optPBE-vdW run on tetragonal Ta₃Pt₄ (space group #139) (remark: doubtful: it includes the strain energy of another functional's geometry) finished: formation enthalpy = -0.7 eV atom⁻¹
SevenNet-0 (machine-learned potential) run on fergusonite yttrium orthoniobate (space group #15), substitutional H impurity at the O site (4-fold site), 1 in 16 finished: substitutional energy = 4.8 eV